{"formula": "transition state of the gas-phase protolysis Ir(hfac)(CO)2 + N2H4 → Ir(NH2NH)(CO)2 + Hhfac", "case": "singlet path, step 2 of 2; Hhfac: hexafluoroacetylacetone (enol), hfac: hexafluoroacetylacetonate", "xc": "ωB97X-D3(BJ)", "iridium–oxygen distance for the bond that the reaction cleaves [Å]": 3.52, "Mayer bond order of the Ir–O bond broken in the reaction": 0.00, "hydrogen–nitrogen distance for the bond that the reaction cleaves [Å]": 1.34, "Mayer bond order of the H–N bond broken in the reaction": 0.40, "Ir–N distance (bond formed in the reaction) [Å]": 2.05, "Mayer bond order for the iridium–nitrogen bond established in the course of the reaction": 1.16}
{"formula": "Os2Al3", "sg": "I4/mmm", "case": "substrate-free layer, 1.88 nm thick, parallel to the (101) plane, 31 atomic planes thick, aluminum outermost on each side, initially 0.59 Å from the aluminum plane beneath", "xc": "RPBE on rescaled r²SCAN geometries", "remark": "this method missed its lab check on elements' work functions", "WF [eV]": 3.86}
{"formula": "perovskite SrTiO3 with 6 Ca for Sr and 6 Hf for Ti in 8 formula units", "case": "one quasi-random cell, stress-free, space group P1, pseudocubic axes a ≤ b ≤ c, single domain at 0 K and fixed strain", "xc": "PBEsol", "remark": "not checked against measurements; the perovskite cell's tilts and polarity may come from its cation order; the cell is polar, so this may be a frozen ferroelectric's response; omits the quantum motion that keeps real SrTiO3 non-polar", "secant permittivity along a between ±1 MV/cm": 55.6, "induced polarization along the a axis at 1 MV/cm for the stiffer field polarity [μC cm⁻²]": 4.61, "energy-storage density W at E = 1 MV/cm (E ∥ a, stiffer sense) [J/cm³]": 2.25, "induced dipole moment per unit volume along a at 1 MV/cm (softer bias polarity) [μC cm⁻²]": 5.05, "a-axis stored energy density U at 1 MV/cm for the softer polarity [J/cm³]": 2.53}
{"formula": "amorphous gallium-zinc oxide (2:1 Ga:Zn)", "case": "Zn atom (bonded to 4 O; 3.49 Å from the defect) at an O vacancy (charge 0; the missing O was bonded to 2 Ga and 1 Zn; nearest metals Ga at 1.5 Å, Ga at 1.5 Å, Zn at 2.3 Å, Ga at 2.9 Å and Ga at 3.3 Å)", "xc": "r2SCAN", "remark": "not checked against measurements; a learned potential made the glass; with the core hole its sign may differ", "initial-state Zn 1s core-level binding energy shift relative to the Zn average in the defect-free film [eV]": -0.15, "defect-induced initial-state shift in the Zn 1s binding energy of the same atom [eV]": 0.11}
{"formula": "HfO2", "sg": "Pca21", "case": "In on Hf's site, net spin 1 μB at charge -2 and 0 μB at charge -3", "xc": "HISS", "remark": "one charge is never the lowest (negative U); the same atoms are lower as another defect", "mass-weighted atomic displacement between the relaxed -2 and -3 charge states [amu^½ Å]": 5.77, "largest single-atom relaxation between charge states -2 and -3 [Å]": 0.51}
{"formula": "Al3Sc (scandium trialuminide)", "sg": "Pm-3m", "case": "bismuth diffusing by the vacancy mechanism, substituting for Al, as a complex with a vacant Al site", "xc": "PBEsol on r²SCAN geometries", "remark": "not checked against measurements; activation energies built on it missed their lab check", "migration barrier in all three dimensions [eV]": 1.16, "maximum saddle-point energy of the dopant-moving jumps, with the lowest dopant–vacancy pair as zero [eV]": 0.78}
{"formula": "4H-silicon carbide", "case": "(Mg_Si–S_C) defect complex, lowest formation energy configuration for each q", "xc": "DD-r²SCAN", "remark": "not checked against measurements", "(+1/0) donor level above the valence band [eV]": 0.62, "linear pressure coefficient of ε(+1/0) − E_VBM [meV/GPa]": 1, "pressure coefficient of the (+1/0) transition level relative to the conduction band, as depth below the CBM [meV/GPa]": 2}
{"formula": "HfF4 surface with (100) orientation", "case": "ligand transfer F* + Ti(NMe2)4 → NMe2* + TiF(NMe2)3, which hands NMe2 to a top Hf atom (originally bonded to 6 F), 1.52 nm² surface cell", "xc": "RPBE//r²SCAN+rVV10", "remark": "r2SCAN+rVV10 missed its lab check on barriers; a higher saddle may lie on the way; a lower path may exist", "forward activation barrier starting from the adsorbed reactant [eV]": 0.07, "energy of the TS referenced to the separated reactants [eV]": 0.56, "activation energy of the reverse reaction, measured from the adsorbed products [eV]": 0.20}
{"formula": "adlayer of atomic Ni on Ni/Si-terminated NiSi(010) (axes b < a < c)", "case": "surface cell area 1.16 nm²", "xc": "RPBE//rev-vdW-DF2", "remark": "not checked against measurements", "average formation energy per adsorbate at a coverage of 0.9 nm⁻², relative to bulk Ni [eV]": -0.46}
{"formula": "cubic zinc sulfide", "case": "Ru_i", "xc": "HSE06", "remark": "a lower state may be missing; this method missed its lab check on levels", "ZPL of the conduction-band-to-defect transition (initial charge state +2) [eV]": 2.08, "Franck–Condon relaxation energy on electron trapping by the +2 charge state [eV]": 0.60, "average phonon energy for electron capture in charge state +2 [meV]": 29, "Huang–Rhys factor (lower bound) for electron capture in the +2 charge state": 20.4, "classical barrier for nonradiative electron capture in the +2 charge state [eV]": 0.92, "emission maximum assuming radiative electron capture by a center of charge +2 [eV]": 1.48}
{"formula": "InAlP2 (P-4m2) with C on 12.5% of the Al sites (1.4×10²¹ cm⁻³)", "case": "ordered alloy, periodic array of neutral dopants, at the undoped r2SCAN lattice, site symmetry m, no spin-orbit coupling", "xc": "LAK on r²SCAN geometries", "remark": "not checked against measurements; another form is close in energy, and other methods may prefer it; the valence band edge is ill-defined", "shift on doping of the fourth-lowest level into which the valence band edge splits (majority spin) [eV]": 0.611, "spectral weight of the fourth-lowest level into which the valence band edge splits (majority spin) [%]": 21}
{"formula": "interstitial H in amorphous In-Al oxide (In:Al = 2:1)", "xc": "DD-PBE0", "remark": "a learned potential made the glass; not checked against measurements", "site-to-site standard deviation of the minimum single-hop proton migration barrier to another O, q = +1 [eV]": 0.21}
{"formula": "reaction AlH(CH3)2* → Al(CH3)2* + H* on Al-terminated γ-TiAl(110) precovered with 17.5 F per nm²", "case": "surface cell area 1.37 nm²", "xc": "harmonic transition-state theory on rev-vdW-DF2", "remark": "this method missed its lab check on clean surfaces' barriers; the surface itself rearranges; an adsorbed state may be short-lived; it may split as it lands; the layer has a lower arrangement that the search missed; the barrier may be too high, as the path starts above the reactants' lowest state; the layer rearranges into a higher form than its reference, and a lower one may exist; the search may have missed a lower arrangement of the layer; may include a further rebuilding of the surface", "log10(k_1/s⁻¹), forward step, T = 200 °C": 1.5, "log10(k_1/s⁻¹), forward step, T = 300 °C": 3.5, "log10(k_1/s⁻¹), forward step, T = 400 °C": 4.9}
{"formula": "gas-phase dissociative electron attachment e⁻ + Zr(OMe)4(NCMe) → Zr(OMe)3(NCMe) + OCH3⁻", "case": "NCMe: acetonitrile", "xc": "r²SCAN-D4//ωB97X-D3(BJ)", "remark": "not checked against measurements", "thermodynamic energy threshold E_thr at 0 K [eV]": 2.43}
{"formula": "gaseous Sn(iPr)", "case": "name: isopropyltin", "xc": "binary-encounter-Bethe (BEB) theory on G0W0 levels//ωB97X-D3(BJ)", "remark": "not checked against measurements", "total electron-impact ionization cross section at 50 eV [Å²]": 14.2, "total electron-impact ionization cross section at 70 eV [Å²]": 14.2, "total electron-impact ionization cross section at 100 eV [Å²]": 13.3, "total electron-impact ionization cross section at 200 eV [Å²]": 9.91, "total electron-impact ionization cross section at 500 eV [Å²]": 5.57, "total electron-impact ionization cross section at 1000 eV [Å²]": 3.31}
{"formula": "gaseous CuBr2", "case": "name: copper dibromide", "xc": "G0W0@ωB97X-D3(BJ)//ωB97X-D3(BJ)", "remark": "not checked against measurements", "electron binding energy of occupied level 7, numbered downward from the highest with degenerate levels taken together [eV]": 11.7, "electron binding energy of occupied level 8, numbered downward from the highest with degenerate levels taken together [eV]": 12.0, "electron binding energy of occupied level 9, numbered downward from the highest with degenerate levels taken together [eV]": 12.0, "electron binding energy of occupied level 10, numbered downward from the highest with degenerate levels taken together [eV]": 13.1, "electron binding energy of occupied level 11, numbered downward from the highest with degenerate levels taken together [eV]": 13.5, "electron binding energy of occupied level 12, numbered downward from the highest with degenerate levels taken together [eV]": 13.6}
{"formula": "Si2CN4 (silicon carbodiimide nitride)", "sg": "Aea2", "case": "Cu_i", "xc": "r²SCAN with HSE06 band edges", "remark": "a lower state may be missing; a further charge may be stable", "most positive stable charge [e]": 2}
{"formula": "beta-gallium oxide", "sg": "C2/m", "case": "(Ca_Ga–v_O) defect complex, charge +2, spin 1/2, on the Ga site with 4 O at a mean 1.84 Å and the O site with 3 Ga at a mean 1.91 Å, about C1 symmetry, nucleus: Ga with 6 O at 1.92 to 2.08 Å, 2.06 Å from the atom with the most spin", "xc": "PBEsol on HSE06 geometries", "∫(ρ↑ − ρ↓) dV over the atom's Voronoi cell [electrons]": -0.005}
{"formula": "adsorbate-free Co(0001)", "case": "Mo atom (in Cl2Mo; bonded to 2 Cl, and to 4 Co of the surface) of the adsorbed product of the step MoCl3* → MoCl2* + Cl* (earlier: MoCl5 dissociates at its bond to Cl, then the fragment gives Cl to the face), coverage 1.19 × 10¹⁴ cm⁻²", "xc": "RPBE ΔSCF on r²SCAN+rVV10 geometries", "remark": "its lab check passed, but had no case like this; its calibration, in a metal, may not carry over; the product may have lower forms; about the mean of a spin-split line; less sure for a transition metal in a compound", "E_B(Mo 3d5/2) (E_F = 0, calibrated to one experimental line) [eV]": 228.02}
{"formula": "low-density non-crystalline InGaZnO4 (mass density 5.24 g/cm³)", "case": "O atom (neighbours Ga at 1.90 Å (which has 4 O), Ga at 1.95 Å (4 O), Zn at 2.11 Å (4 O), In at 2.27 Å (6 O)), no defects, quench #6, broadening = 1 eV, energy calibrated to expt. ZnO peak", "xc": "r²SCAN with half a core hole", "remark": "not checked against measurements; a learned potential made the glass", "absorption cross-section at the only O K-edge peak [Mb]": 1.83}
{"formula": "HfCp(NMe2)3 adsorbed on bare InP(110)", "case": "coverage 0.68 × 10¹⁴ cm⁻², molecular state", "xc": "HSE06-D3//r²SCAN+rVV10", "remark": "the same calculation in r2SCAN+rVV10 missed its lab check", "E_ads (negative for stable adsorption) [eV]": -1.60}
{"formula": "the aqueous oxidation of the Ge-Si bond of Ge(OH)-Si at a corner of a ten-atom cage cut from silicon and capped with H, as on a (111) face, with Si elsewhere (a cluster model of SiGe) by peracetic acid", "case": "3 further explicit waters, etchant at 1 mol/L, multistep oxidation", "xc": "ωB97M-V/C-PCM//B3LYP-D4", "remark": "this method missed its lab check; ωB97M-V's barriers for Ge and SiGe are far above those from measured etch rates", "free energy of activation ΔG_act (25 °C, max. rise from reactants or any prior minimum) [kJ mol⁻¹]": 81.3, "log₁₀(k_TST/s⁻¹) per bond (25 °C, [etchant] = 1 M)": -1.4}
{"formula": "amorphous mixed oxide of indium, gallium and zinc in the atomic proportions 1:3:6", "case": "O atom (bonded to 1 Ga and 2 Zn; 3.29 Å from the defect) at an O vacancy holding one H (charge +1; as H on metal; the missing O was bonded to 4 Zn; nearest metals Zn at 2.0 Å, Zn at 2.0 Å, Zn at 2.9 Å, Zn at 2.9 Å and Zn at 3.3 Å)", "xc": "r2SCAN", "remark": "such values missed their lab check; a learned potential made the glass", "¹⁷O C_Q [MHz]": 3.28, "asymmetry parameter η of the electric field gradient tensor": 0.22}
{"formula": "interstitial H close to the interface of HfO2 on the In-terminated (001) surface of InAs", "case": "1.8 Å into the InAs from interface 1, the upper cation-terminated (001) face of InAs against HfO2, bonded to 1 O at charge +1, bonded to 1 In at charge -1, Fermi level at the VBM of InAs, against H2 molecules", "xc": "HSE06", "remark": "one site in one model; its depth differs with its charge; not checked against measurements", "defect formation energy in charge state +1 [eV]": -0.88}